First-principles data

With DFT-r2SCAN, we obtain for a Ga atom (bonded to 4 O; 3.48 Å from the defect) at an O vacancy holding one H (charge -1; as H on metal; the missing O was bonded to 2 In and 2 Ga; nearest metals Ga at 1.8 Å, Ga at 2.3 Å, In at 2.5 Å, Zn at 3.4 Å and In at 3.5 Å) in amorphous InGaZnO4 (cooled at 270 K/ps) (remark: such values missed their lab check; a learned potential made the glass; the structure isn't a minimum in HSE06; it may ionize in a larger cell; metals trap two of the electrons, and in HSE06 such forms are almost never as stable as charge +1; includes a lasting rearrangement of the glass) a ⁷¹Ga C_Q of 21.0 MHz and an asymmetry parameter η of the electric field gradient tensor of 0.73.